DFT results

Task: estimate the DFT-r2SCAN result for RbZn4P3 [P4/mmm].
Answer: 4p orbital population per Rb atom (occupied states) 6.0, rubidium 4p band centre (filled states only, valence band top at zero) -11.76 eV, 3d orbital population per Zn atom (occupied states) 10, zinc 3d band centre (filled states only, valence band top at zero) -7.42 eV, 3p orbital population per P atom (occupied states) 4.7 and phosphorus 3p band centre (filled states only, valence band top at zero) -2.83 eV

Q: What does DFT-r2SCAN give for Zr2NiRh5 [Pbam]?
A: The spectral position of the reflectivity minimum is 610 nm and the minimum reflectance of the dip is 46 %.